DFT results

tetragonal ZrO<sub>2</sub> was studied in HSE06, where its calculated band gap equals 5.7 eV. Experimentally, it has a band gap of 5.8 eV (tetragonal). Al<sub>5</sub>PAs<sub>2</sub>Sb<sub>2</sub> (No. 8) was studied in r²SCAN, where its calculated widest gap near the Fermi level equals 1.276 eV and its calculated gap between filled and empty levels equals 1.276 eV. Within PBEsol, YInH<sub>6</sub>O<sub>6</sub> (No. 174) (remark: doubtful) is found to have a hole mass (harmonic mean over directions) of 1.094 m_e. Within PBEsol, the (11-20) surface plane of BaZrPI (No. 160) (8.1 Å thick film) is found to have a work function of 2.3 eV. The neutral germanium vacancy in MgGa<sub>2</sub>GeN<sub>4</sub> (No. 82) (calculated in a cell of 40 atoms) was studied in LDA, where its net spin moment of the cell equals 4 μB and its largest spin moment on one atom equals 0.859 μB. Within PBEsol, the (110) surface of NbP (I41md) (4.7 Å film) is found to have a surface energy of 2.3 J/m². A sheet of Ga3TeSe2 was studied in PET-OMAD-S+D3(BJ) (machine-learned potential), where its formation energy equals -0.3 eV per atom. The (100) surface plane of PdNiSi<sub>2</sub> (No. 31) (8.5 Å thick film) was studied in PBEsol (remark: doubtful: it includes the strain energy of another functional's geometry), where its surface energy equals 1.8 J/m². Within PBEsol, VNbO<sub>4</sub> (No. 109) is found to have a density of states within about 0.4 eV of the Fermi level of 0.407 states/eV per atom, a spin polarisation near the Fermi level of 76.15 % and a largest spin moment on one atom of 1.285 μB. A nanosheet of MoO<sub>3</sub>-II (2-layer-thick film) was studied in WC, where its electron affinity equals 6.8 eV. Experiment gives MoO3 (Pnma) an electron affinity of 6.4 eV. Within PBEsol, NbSi3C4 (P3m1) is found to have a density of states within about 0.2 eV of the Fermi level of 0.316 states/eV per atom, a shear modulus (Hill average) of 103.6 GPa, a Young's modulus (Hill average) of 267.2 GPa, an elastic constant C11 of 424.6 GPa, an elastic constant C12 of 114.0 GPa and an elastic constant C13 of 85.10 GPa. Bi<sub>2</sub>Sb<sub>4</sub>Te<sub>9</sub> (No. 8) was studied in MACE-MPA-0+D3(BJ) (machine-learned potential), where its lowest optical phonon at the zone centre (negative if imaginary) equals 39.93 cm⁻¹.